Calculated properties

TlSbTeSe in R3m | r2SCAN+rVV10 | VB1–VB2 splitting 1.48 eV
Nb$_{2}$Cs$_{5}$S$_{4}$Br$_{9}$ in Immm | r2SCAN+rVV10 | ratio of bulk modulus to shear modulus 2.17 | compressional wave velocity 2.47 km s⁻¹ | transverse elastic wave velocity v$_{t}$ 1.32 km s⁻¹ | average acoustic velocity 1.48 km s⁻¹ | Debye temperature 136 K | κ$_{ph}$,min 0.27 W/m-K
Ru$_{4}$VSc$_{3}$ in P4/mmm | r²SCAN | absorption cross section per particle volume (C$_{abs}$/V) for a small sphere immersed in water, 400 to 700 nm 11 μm²/μm³ | absorption cross section per particle volume (C$_{abs}$/V) for a small sphere immersed in water, 700 to 1350 nm 5.0 μm²/μm³
Al$_{5}$Cu$_{3}$Y$_{2}$ in Ibam | r²SCAN | L* 74 | CIE a* 0.00 | b* value -2 | C* value in CIELAB color space 2
Ni4Ga3 in R-3 | r²SCAN | Ni 3d projected DOS at the Fermi level (states/eV per Ni atom) 0.63 | Ga 4s projected DOS at the Fermi level (states/eV per Ga atom) 0.054 | Ga 4p projected DOS at the Fermi level (states/eV per Ga atom) 0.25
GaKRb$_{2}$Cl$_{6}$ in P$\bar{3}$m1 | r2SCAN+rVV10 | electron DOS effective mass 0.67 mₑ | electron effective density of states (Nc) at room temperature 1.4e+19 cm^-3 | energy offset of the second conduction band from the first 1.70 eV | effective mass of a hole (m*$_{h}$) 3.0 mₑ | hole DOS mass m$_{dh}$ 6.1 mₑ | VB effective density of states at room temperature 3.8e+20 cm^-3
Al$_{2}$SrSi$_{2}$ in P6$_{3}$/mmc | r²SCAN | interband imaginary permittivity ε″ at 0.5 eV 0.20 | interband imaginary permittivity ε″ at 0.75 eV 0.45 | interband imaginary permittivity ε″ at 1 eV 1.2 | interband imaginary permittivity ε″ at 1.25 eV 8.0 | interband imaginary permittivity ε″ at 1.5 eV 8.7 | interband imaginary permittivity ε″ at 2 eV 7.8
Al$_{2}$Rh$_{2}$FeMnTi$_{2}$ in P$\bar{4}$m2 | r²SCAN | density ρ 7.27 g/cm³
ReCeK$_{2}$O$_{6}$ in P4mm | HSE | largest sphere-integrated Re moment magnitude 0.31 μB
CuBiTe$_{2}$ in Pnma | r2SCAN + spin-orbit coupling | spin-orbit-induced spin splitting in the valence band 0.00 meV | valence-band linear Rashba/Dresselhaus spin-splitting coefficient 0.00 eV Å | conduction-band spin splitting Δ$_{c}$ 0.00 meV | SOC-induced spin-splitting parameter α (conduction band) 0.00 eV Å
SnCe$_{3}$ in Pm$\bar{3}$m | r²SCAN | interband imaginary permittivity ε″ at 3 eV 12 | interband imaginary permittivity ε″ at 5 eV 7.7
ScNiBaS$_{3}$ in P$\bar{1}$ | r²SCAN | pressure coefficient of the band gap dE_g/dP -20.2 meV/GPa | calculated bandgap volume deformation potential α$_{V}$ 1.24 eV | calculated rate of change of the minimum vertical gap with the natural logarithm of volume 1.70 eV | logarithmic volume derivative of the magnetic moment 0.49 | bulk modulus (K) 61.4 GPa
Pt$_{12}$Pd$_{3}$Fe in P4/mmm | r²SCAN | J$_{s}$ 0.36 T | spin polarisation P(E$_{F}$) -25 %
Cd$_{2}$MgK$_{3}$Cl$_{9}$ in P$\bar{3}$m1 | r2SCAN+rVV10 | VB1–VB2 splitting 0.00 eV
VMnAl in I4mm | r²SCAN | V–Mn nearest-neighbor distance 2.54 Å | Mn–Al nearest-neighbor distance 2.66 Å
PdBa$_{3}$O in C2/c | r2SCAN+rVV10 | Ba 5p PDOS per atom integrated over occupied states 5.9 | centroid of the occupied Ba 5p PDOS (E$_{F}$ = 0) -13.98 eV | Pd 4d PDOS per atom integrated over occupied states 9.7 | centroid of the occupied Pd 4d PDOS (E$_{F}$ = 0) -2.63 eV | O 2p PDOS per atom integrated over occupied states 5.2 | centroid of the occupied O 2p PDOS (E$_{F}$ = 0) -3.71 eV
Pd$_{6}$ScGe in Amm2 | r²SCAN | Re(ε) at 633 nm -4.1 | optical dielectric constant (imaginary part, 633 nm) 21
VBiS$_{2}$ in P$\bar{1}$ | r²SCAN | stiffness matrix element C$_{11}$ 110 GPa | stiffness matrix element C$_{12}$ 37.8 GPa | stiffness matrix element C$_{13}$ 27.7 GPa | stiffness matrix element C$_{22}$ 92.0 GPa | stiffness matrix element C$_{23}$ 43.2 GPa | stiffness matrix element C$_{33}$ 202 GPa
C$_{12}$H$_{13}$NO$_{5}$ in P2$_{1}$ | r2SCAN+rVV10 | mean Bader atomic volume of carbon 8.6 Å³ | mean Bader atomic volume of hydrogen 6.2 Å³ | mean Bader atomic volume of oxygen 14.6 Å³ | mean Bader atomic volume of nitrogen 14.7 Å³
MnSAt in Pmmn | r2SCAN+rVV10 | Mn 3d projected DOS at the Fermi level (states/eV per Mn atom) 0.37 | S 3p projected DOS at the Fermi level (states/eV per S atom) 0.36 | At 6p projected DOS at the Fermi level (states/eV per At atom) 0.53
PtRh$_{4}$Mg$_{5}$ in P4/mmm | r²SCAN | mean Bader atomic volume of magnesium 5.1 Å³ | mean Bader atomic volume of rhodium 24.3 Å³ | mean Bader atomic volume of platinum 25.9 Å³
PtSc$_{2}$Si in Amm2 | r²SCAN | stiffness matrix element C$_{11}$ 181 GPa | stiffness matrix element C$_{12}$ 111 GPa | stiffness matrix element C$_{13}$ 91.6 GPa | stiffness matrix element C$_{22}$ 122 GPa | stiffness matrix element C$_{23}$ 77.7 GPa | stiffness matrix element C$_{33}$ 215 GPa
LiBaPuO5 in C2/c | r²SCAN | energy above hull (E$_{hull}$) 33 meV atom⁻¹ | cohesive energy 5.29 eV/atom | density ρ 6.12 g/cm³ | formation energy per atom including spin-orbit coupling -2.736 eV/atom
Rb3AlS3 in C2/m | r2SCAN+rVV10 | Rb 4p PDOS per atom integrated over occupied states 6.0 | DOS-weighted average of E − E$_{VBM}$ over occupied Rb 4p states -10.24 eV | Al 3p PDOS per atom integrated over occupied states 1.7 | S 3p PDOS per atom integrated over occupied states 5.1 | DOS-weighted average of E − E$_{VBM}$ over occupied S 3p states -1.12 eV